Calculated properties

As measured, unstrained AlAs (F-43m) has a band gap of 2.16 eV (298 K).
Q: What does PBE0@PBE give for WZ aluminum arsenide ((0001) in-plane biaxial strain of +3%)?
A: The computed band gap is 2.42 eV.

Task: estimate the HSE06@PBE result for Bi2WO6 (Cmce) (+2% uniaxial strain along [001]).
Answer: computed band gap 1.83 eV